Computed values

r2SCAN gives a Si dangling bond (backed by two Ge and one Si) with N in place of the Si near the interface of HfO2/SiO2 on Si0.75Ge0.25(001) strained to Si (depth 0.6 Å in Si0.75Ge0.25, interface 4 = lower (001) Si0.75Ge0.25 face meeting SiO2) (remark: one site in one model; shallow levels aren't counted) a stable charge across the gap of Si0.75Ge0.25 of 0.00 e.

HISS gives a Si dangling bond (backed by three O) with P in place of the Si near the interface of SiO2 on Si0.75Ge0.25(110) strained to Si (4.3 Å into the amorphous SiO2 from interface 2) (remark: one site in one model; shallow levels aren't counted) a stable charge across the gap of Si0.75Ge0.25 of 0.00 e.